Computed values

Task: estimate the r2SCAN+rVV10 result for NaGeVO5 in P21/c.
Answer: mean refractive index change per unit pressure 9.55 10⁻³ per GPa, largest stress-optical coefficient 7.75 per TPa, maximum acousto-optical figure of merit n⁶p²/(ρv³) for longitudinal sound waves 21.43 10⁻¹⁵ s³/kg and largest Brillouin scattering figure of merit n⁷p²/ρv 454 10⁻⁹ m² s/kg

Task: estimate the r2SCAN+rVV10 result for Cs2SnBr2F2 in Pnma.
Answer: mean refractive index change per unit pressure 50.52 10⁻³ per GPa, maximum acousto-optical figure of merit n⁶p²/(ρv³) for longitudinal sound waves 81.07 10⁻¹⁵ s³/kg and largest Brillouin scattering figure of merit n⁷p²/ρv 534.5 10⁻⁹ m² s/kg